Calculated properties

wurtzite InAs in P63mc; r2SCAN meta-GGA (remark: doubtful: two programs disagree under PBEsol); αV/3 (300 K) 5.237 10⁻⁶/K [experimental value: InAs (zincblende, F-43m): linear thermal expansion coefficient 5.3 10⁻⁶/K]